Simulation summary

r2SCAN run on GaAs (space group F-43m), Ti_Ga at the As-core Lomer edge dislocation, Burgers vector 1/2⟨110⟩, line along ⟨110⟩, glide plane (001), core structure: 5/7 ring, one defect per 16.0 Å of line (remark: this method missed its lab check in Si; may be much too strong, as the cell's other dislocations add to the shear; includes the potential of a charged line, which depends on the cell; the crystal between the cell's cores is strongly sheared) finished: segregation energy to the dislocation with EF at VBM + 0.24 eV, sign chosen so that positive means attraction = 0.35 eV, segregation energy to the dislocation with EF at VBM + 0.37 eV, sign chosen so that positive means attraction = 0.61 eV
HSE06 on r²SCAN geometries run on InP (space group F-43m), Ni on In's site at the In core of the perfect 60° dislocation, Burgers vector 1/2⟨110⟩, line along ⟨110⟩, glide plane (111), core structure: glide set, with a 5/7 ring and a single period, one defect per 16.7 Å of line (remark: the same calculation in r2SCAN missed its lab check in Si) finished: segregation energy to the dislocation with EF at VBM + 0.24 eV, sign chosen so that positive means attraction = 0.99 eV, segregation energy to the dislocation with EF at VBM + 1.2 eV, sign chosen so that positive means attraction = 0.47 eV
HSE06 on r²SCAN geometries run on GaN (space group P63mc), As substituting for N at an a-type threading edge dislocation (TED), Burgers vector 1/3⟨11-20⟩, line along [0001], glide plane (1-100), core structure: 8 ring, one defect per 10.4 Å of line (remark: the same calculation in r2SCAN missed its lab check in Si; the clean core has a lower form, which was corrected for; the core shifts or is rebuilt, so it depends on the defects' spacing) finished: segregation energy to the dislocation with EF at VBM + 0.65 eV, sign chosen so that positive means attraction = 5.31 eV, segregation energy to the dislocation with EF at VBM + 2.84 eV, sign chosen so that positive means attraction = 4.23 eV
r2SCAN run on SiC (space group P63mc), niobium on the silicon sublattice at the Si core of a basal 30° Shockley partial, 4H polytype, Burgers vector 1/3⟨1-100⟩, line along ⟨11-20⟩, glide plane (0001), core structure: glide set, with its core atoms paired along the line, one defect per 12.3 Å of line (remark: this method missed its lab check in Si) finished: segregation energy to the dislocation for charge state +1, sign chosen so that positive means attraction = 0.78 eV, segregation energy to the dislocation for charge state 0, sign chosen so that positive means attraction = 1.14 eV, segregation energy to the dislocation for charge state -1, sign chosen so that positive means attraction = 1.12 eV
HSE06 on r²SCAN geometries run on GaP (space group F-43m), In_Ga at the Ga core of the 30° Shockley partial dislocation, Burgers vector 1/6⟨112⟩, line along ⟨110⟩, glide plane (111), core structure: glide set, with its core atoms paired along the line, one defect per 15.4 Å of line (remark: the same calculation in r2SCAN missed its lab check in Si) finished: segregation energy to the dislocation for charge state 0, sign chosen so that positive means attraction = 0.23 eV
dielectric-dependent r²SCAN hybrid on r²SCAN geometries run on Si (space group Fd-3m), Co dopant on the Si lattice site at the Shockley partial with 90° between its line and Burgers vector, Burgers vector 1/6⟨112⟩, line along ⟨110⟩, glide plane (111), core structure: glide set, with the double-period reconstruction, one defect per 15.4 Å of line (remark: the same calculation in r2SCAN missed its lab check) finished: dislocation binding energy with the Fermi level at the middle of the band gap, positive if attractive, defect charge -1 in the bulk and 0 at the dislocation core = 0.84 eV
dielectric-dependent r²SCAN hybrid on r²SCAN geometries run on Ge (space group Fd-3m), Pb replacing Ge at the 90° Lomer dislocation, Burgers vector 1/2⟨110⟩, line along ⟨110⟩, glide plane (001), core structure: 5/7 ring, one defect per 16.1 Å of line (remark: the same calculation in r2SCAN missed its lab check in Si; an electronic state is unsure; the crystal between the cell's cores is strongly sheared) finished: segregation energy to the dislocation for charge state 0, sign chosen so that positive means attraction = 1.00 eV
HSE06 on r²SCAN geometries run on AlN (space group P63mc), Y substituting for Al at an a-type threading edge dislocation (TED), Burgers vector 1/3⟨11-20⟩, line along [0001], glide plane (1-100), core structure: 4 ring, one defect per 10.0 Å of line (remark: the same calculation in r2SCAN missed its lab check in Si; the clean core has a lower form, which was corrected for) finished: segregation energy to the dislocation with EF at VBM + 0.5 eV, sign chosen so that positive means attraction = 3.57 eV, segregation energy to the dislocation with EF at VBM + 3.72 eV, sign chosen so that positive means attraction = 3.57 eV
HSE06 on r²SCAN geometries run on ZnO (space group P63mc), Cu substituting for Zn at an a-type threading edge dislocation (TED), Burgers vector 1/3⟨11-20⟩, line along [0001], glide plane (1-100), core structure: 8 ring, one defect per 10.4 Å of line (remark: the same calculation in r2SCAN missed its lab check in Si) finished: segregation energy to the dislocation for charge state 0, sign chosen so that positive means attraction = 0.71 eV
RPBE on PBEsol geometries run on Ag (space group Fm-3m), substitutional W (Ag site) at the 1/2⟨110⟩ dislocation of edge character, b = 1/2⟨110⟩, line direction ⟨112⟩, slip plane (111), defect spacing of 9.9 Å along the line (remark: the same calculation in r2SCAN missed its lab check; relaxed with another moment than this method's; only the best place tried, as it's hardly bound or is repelled) finished: defect–dislocation binding energy, positive for attraction = -0.02 eV